Computed values

[HISS] near-interfacial interstitial C in a stack of nitrided SiO2 on the polar faces of 4H-SiC, 0.6 Å into the amorphous SiO2 from interface 2, the C face, (000-1), of 4H-SiC against nitrided SiO2, bonded to 1 N + 1 O + 1 Si at charge +2, bonded to 1 N + 1 O + 2 Si at charge -2, Fermi level at the VBM of 4H-SiC, against graphite (remark: one site in one model; its depth differs with its charge; not checked against measurements): formation energy (charge +1) = 2.91 eV
[r²SCAN] Ge on Si's site near the interface of pseudomorphic Si0.5Ge0.5 on Si(001), 2.0 Å into the Si from interface 1, at a site bonded to 4 Si, Fermi level at the VBM of Si0.5Ge0.5, against Ge and Si (remark: one site in one model; not checked against measurements): formation energy (charge 0) = 0.03 eV
[optB88-vdW//rev-vdW-DF2] SiH2I adsorbate on a CoSi(100) slab with Co/Si termination and 1.9 preadsorbed C5H5 per nm², supercell area of 1.56 nm² (remark: the same calculation in rev-vdW-DF2 missed its lab check on clean surfaces): formation energy (against SiH4(g), HI(g) and H2(g)) = -2.47 eV
[rev-vdW-DF2] CH2CHCH adsorbed on Si-terminated IrSi(011) (axes b < a < c) precovered with 15.3 Si per nm², supercell area of 1.57 nm² (remark: this method missed its lab check on clean surfaces; the surface itself rearranges; an adsorbed state may be short-lived; the layer is metastable): formation energy (against CH4(g) and H2(g)) = 2.33 eV, change in adsorption energy from the clean surface (positive if weaker) = -0.04 eV